Simulation summary

compound	space group	case	functional	mean nearest-neighbour (NN) distance of ruthenium for a coordination number of 8 [Å]	mean nearest-neighbour (NN) distance of copper for a coordination number of 8 [Å]
CuRuRhNiAl4	Pm	2 + 2 superlattice	r²SCAN	2.542	2.575